amorphous InGaZnO4 (cooled at 270 K/ps), O atom (bonded to 2 In and 2 Zn; 3.89 Å from the defect) at an O vacancy holding two H (charge +2; as one H on metal and a hydroxyl; the missing O was bonded to 2 Ga and 1 Zn; nearest metals Ga at 1.8 Å, Zn at 1.9 Å, Ga at 2.4 Å, In at 2.8 Å and Zn at 3.6 Å)
functional: DFT (r2SCAN)
remark: not checked against measurements; a learned potential made the glass; includes a lasting rearrangement of the glass; without the cell's charged background, about 0.2 eV higher per unit of positive charge; with the core hole its sign may differ
initial-state O 1s binding-energy shift (relative to its element's mean in the defect-free film): 0.15 eV
initial-state O 1s binding-energy shift (relative to the same atom without the defect): 0.34 eV